alpha-quartz silicon dioxide in P3_221, point defect O_{i}, spin magnetic moments of 1 and 0 μB in charge states -1 and -2, respectively, metastable in charge state -2 | hybrid DFT (HSE06) | offset ΔQ of the potential energy curve minima for charge states -1 and -2: 3.71 amu^½ Å | maximum displacement of any atom between the q = -1 and q = -2 geometries: 0.53 Å
SiC in P63mc, interstitial H at the C core of the basal 90° Shockley partial, 4H polytype, Burgers vector 1/3⟨1-100⟩, line along ⟨11-20⟩, glide plane (0001), core structure: glide set, with the double-period reconstruction, one defect per 12.3 Å of line | DFT (r2SCAN) (remark: not checked against measurements) | (0/-1) transition level above the bulk valence band maximum for the defect at the dislocation core: 1.69 eV | charge transition level ε(+1/-1) in the bulk, relative to the VBM: 1.35 eV
Sn(NMe2)4 adsorbed on bare cubic TaN(100), distorted, undissociated, 0.65 molecules/nm² | r2SCAN+rVV10 (remark: this method missed its lab check; the thin slab distorts; the surface is metastable, as it has a lower form; at best metastable, as a reacted form is lower in r2SCAN+rVV10) | Ead (negative values indicate attraction to the surface): -3.59 eV
Sn-decorated Σ5 (310)[001] symmetric tilt grain boundary in bcc Mo, substitutional at Mo site, 3.19 solute atoms/nm² | PBEsol + Landauer transport (remark: the same calculation in r2SCAN missed its lab check on pure metals' clean boundaries; may not be converged) | ΔγGB (specific resistance change from the clean GB): 0.382 fΩ m² | specific resistance: 1.02 fΩ m² | average reflection probability R: 56.4 % | Landauer–Büttiker conductance per unit area: 0.5528 ×10¹⁵ S/m²
single Pt adatom on a free-standing pristine 1T-PtSe2 monolayer | RPBE on r2SCAN+rVV10 geometries (remark: the same calculation in r2SCAN+rVV10 missed its lab check) | ETS (through-sheet penetration, free atom = 0): -1.04 eV
oxygen vacancy point defect in non-crystalline Ga2O3, site average | HSE06 (relaxed in HSE06) (remark: a learned potential made the glass; not checked against measurements; in r2SCAN it would probably ionise first at most sites; a larger cell would probably lower r2SCAN's barrier at most sites) | lowest vacancy hopping barrier for a single hop in the 0 charge state: 1.91 eV
the 180° domain wall on (110) in polar orthorhombic (Pca21) HfO2, with the tetragonal pattern kept and the polar layers in register | HSE06 on r2SCAN+rVV10 geometries (remark: not checked against measurements) | calculated band-gap energy (of a single domain, on the supercell's k-mesh): 6.13 eV | calculated band-gap energy (with the walls, on the supercell's k-mesh): 6.08 eV | valence-band offset relative to a single domain: 0.07 eV | CBM shift with respect to the single domain: 0.02 eV
Ru(10-15): Si2* → 2 Si* | rev-vdW-DF2 (remark: this method missed its lab check; an adsorbate's atoms are at most weakly bonded to each other) | activation energy (Ea) relative to the adsorbed reactant state: 0.72 eV